Calculated properties

Within r²SCAN+rVV10, (111)-oriented polar orthorhombic HfO₂ (space group Pca2_1) between short-circuited (0001)-oriented cobalt electrodes (6 cation planes thick, hcp Co strained to fit the film, abrupt single-domain model, polarization counted from cubic fluorite, planes counted from the interface that the polarization points away from) (remark: not checked against measurements; an electrode reconstructed) is found to have an out-of-plane polar cation-anion offset in cation plane 1 of 0.16 Å, an out-of-plane polar cation-anion offset in cation plane 2 of 0.17 Å, an out-of-plane polar cation-anion offset in cation plane 3 of 0.18 Å, an out-of-plane polar cation-anion offset in cation plane 4 of 0.17 Å, an out-of-plane polar cation-anion offset in cation plane 5 of 0.18 Å and an out-of-plane polar cation-anion offset in cation plane 6 of 0.23 Å.